First-principles data

Within PW91, infinite-layer CaCoO2 (#123) (uniaxial [100] strain of -1%) is found to have a DOS within ~0.2 eV of E_F of 0.767 states/eV per atom, a ⟨v_F⟩ of 2.669 10⁵ m/s, a spin polarisation of the electronic states near the Fermi level of -72.88 % and a largest atomic spin magnetic moment of 1.597 μ_B.